Simulation summary

According to B3LYP-D4/C-PCM with 12 explicit outer waters, [WOCl(OH)₃(H₂O)]- in aqueous media (octahedral, S = 1/2) has a mean bond length from W to Cl of 2.502 Å, a mean bond length from W to oxo of 1.735 Å, a mean bond length from W to hydroxide of 1.991 Å, a mean bond length from W to water of 2.360 Å, a number of hydrogen bonds donated to the outer waters of 4 and a number of hydrogen bonds accepted from the outer waters of 8.